PBE+U run on orthorhombic MnCdTe2(100) surface in #31, film thickness 9.2 Å (remark: not the ground state; doubtful: it includes the strain energy of another functional's geometry) finished: specific surface energy = 0.22 J/m²
PBE run on rutile GeO2 in P42/mnm, (100) surface, 8.9 Å film (remark: doubtful: it includes the strain energy of another functional's geometry) finished: specific surface energy = 0.80 J/m²
PBE run on monoclinic MoWSi4(010) surface in #11, film thickness 4.6 Å finished: specific surface energy = 2.18 J/m²
PW91 run on orthorhombic tantalum(V) nitride(001) surface, film thickness 10.3 Å (remark: doubtful: it includes the strain energy of another functional's geometry) finished: specific surface energy = 1.67 J/m²
SevenNet-l3i5 (machine-learned potential) run on trigonal NiPtFe(11-20) surface in #156, film thickness 6.7 Å finished: specific surface energy = 1.44 J/m²
r2SCAN run on t-tellurium(0001) surface, film thickness 7.9 Å (remark: doubtful: it includes the strain energy of another functional's geometry) finished: specific surface energy = 0.56 J/m²
PBEsol run on monoclinic AlGa5P6(010) surface in #8, film thickness 17.3 Å finished: specific surface energy = 0.88 J/m²
PBE run on Fe3Si in Fm-3m, (110) surface, 5.9 Å film finished: specific surface energy = 2.24 J/m²
r2SCAN run on orthorhombic silica(010) surface in #33, film thickness 10.6 Å (remark: doubtful: it includes the strain energy of another functional's geometry) finished: specific surface energy = 2.14 J/m² [observed: SiO2 (phase not stated): mean surface energy 0.307 J/m² (silica)]
vdW-DF2 run on orthorhombic bismuth selenide(001) surface, film thickness 11.4 Å (remark: doubtful: it includes the strain energy of another functional's geometry) finished: specific surface energy = 0.26 J/m²
SevenNet-0 (machine-learned potential) run on tetragonal ZrTiCN(110) surface in #123, film thickness 6.7 Å finished: specific surface energy = 1.32 J/m²
PBEsol run on hexagonal Sn2CuAu(11-20) surface in #187, film thickness 6.5 Å (remark: doubtful: it includes the strain energy of another functional's geometry) finished: specific surface energy = 1.01 J/m²
PET-MAD-S 1.6+D3(BJ) (machine-learned potential) run on trigonal Zn2SeTe(11-20) surface in #156, film thickness 6.2 Å finished: specific surface energy = 0.47 J/m²
PBE run on Ru3Ga in P63/mmc, (0001) surface, 4.4 Å film finished: specific surface energy = 1.62 J/m²
PBEsol run on D024 Ni3Ti(0001) surface, film thickness 18.7 Å (remark: doubtful: it includes the strain energy of another functional's geometry) finished: specific surface energy = 2.71 J/m²
PET-MAD-S 1.6 (machine-learned potential) run on LuZrAu4 in C2/m, (100) surface, 8.9 Å film finished: specific surface energy = 1.47 J/m²
r2SCAN run on rock-salt potassium chloride(110) surface in #225, film thickness 13.3 Å finished: specific surface energy = 0.30 J/m² [observed: KCl (Fm-3m): surface energy 0.11 J/m² (298 K)]
CHGNet 0.3.0+D3(BJ) (machine-learned potential) run on tetragonal SnGeO4(001) surface in #113, film thickness 12.2 Å finished: specific surface energy = 1.85 J/m²
PBEsol run on trigonal MoTiN2(10-10) surface in #164, film thickness 9.8 Å finished: specific surface energy = 2.22 J/m²
PBEsol run on rutile molybdenum dioxide(100) surface in #136, film thickness 4.6 Å finished: specific surface energy = 1.34 J/m²
PBE run on rhombohedral In2PAs(11-20) surface in #160, film thickness 8.6 Å finished: specific surface energy = 0.49 J/m²
PET-OMat-S+D3(BJ) (machine-learned potential) run on trigonal Zn2HgTe3(11-20) surface in #156, film thickness 8.8 Å finished: specific surface energy = 0.35 J/m²
PBEsol run on hexagonal indium(0001) surface in #194, film thickness 13.6 Å finished: specific surface energy = 0.45 J/m² [observed: In (I4/mmm): mean surface energy 0.674 J/m² (high temperature, near melting point)]
LDA run on hexagonal lanthanum oxide(0001) surface, film thickness 6.0 Å (remark: doubtful: it includes the strain energy of another functional's geometry) finished: specific surface energy = 0.94 J/m²